First-principles data

We ran r2SCAN on rubidium bichromate (C2/c) and found that its bulk over shear modulus is 2.18, its longitudinal sound speed is 3.12 km/s, its transverse sound speed is 1.66 km/s, its mean sound speed is 1.86 km/s, its Debye temperature is 212 K and its minimum lattice thermal conductivity is 0.53 W/(m K).
We ran r2SCAN+rVV10 on Al₂EuSe₄ (Cccm) and found that its bulk over shear modulus is 1.56, its longitudinal sound speed is 3.84 km/s, its transverse sound speed is 2.26 km/s, its mean sound speed is 2.50 km/s, its Debye temperature is 252 K and its minimum lattice thermal conductivity is 0.53 W/(m K).
When YSbO₄ (P1̄) is calculated with r2SCAN, the bulk over shear modulus is 2.37, the longitudinal sound speed is 6.41 km/s, the transverse sound speed is 3.33 km/s, the mean sound speed is 3.73 km/s, the Debye temperature is 478 K and the minimum lattice thermal conductivity is 1.4 W/(m K).
When zircon-type ScVO4 (I41/amd) is calculated with r2SCAN, the bulk over shear modulus is 3.49, the longitudinal sound speed is 7.76 km/s, the transverse sound speed is 3.54 km/s, the mean sound speed is 3.99 km/s, the Debye temperature is 522 K and the minimum lattice thermal conductivity is 1.6 W/(m K).